Simulation summary

Q: What does r2SCAN give for Ba3Pt2O7 [Cc, No. 9]?
A: The enthalpy of formation is -1.85 eV per atom.

Task: estimate the r2SCAN result for NiIrGe [Pnma, No. 62].
Answer: enthalpy of formation -0.19 eV per atom

Q: What does r²SCAN+rVV10 give for KNpI6 [C2/m]?
A: The enthalpy of formation is -1.03 eV per atom.

Q: What does r2SCAN give for LaYCu [I4mm]?
A: The enthalpy of formation is -0.08 eV per atom.

Task: estimate the r²SCAN+rVV10 result for AlPS4 (aluminium thiophosphate) [P-1, No. 2].
Answer: enthalpy of formation -0.64 eV per atom

Q: What does r2SCAN give for Ti8FeAg3 [P4/mmm, No. 123]?
A: The enthalpy of formation is -0.06 eV per atom.

Q: What does r2SCAN give for Sc3RhS6 [R-3, No. 148]?
A: The enthalpy of formation is -1.71 eV per atom.

Q: What does r2SCAN give for FrLi(NH2)2 [P6222]?
A: The enthalpy of formation is -0.49 eV per atom.